With r2SCAN, we obtain for an O atom (bonded to 1 In, 1 Ga and 1 Zn; 3.68 Å from the defect) at interstitial H (charge -1; as a hydroxyl; nearest metals Zn at 2.4 Å, Zn at 2.6 Å, In at 2.8 Å, Zn at 3.2 Å and In at 3.3 Å) in amorphous InGaZnO4 of low density (5.53 g/cm³) (remark: such values missed their lab check; a learned potential made the glass; metals trap two of the electrons, and in HSE06 such forms are almost never as stable as charge +1; the sign means little, as η is near 1) a ¹⁷O quadrupolar coupling constant C_Q of -4.82 MHz and a ηQ of 0.96.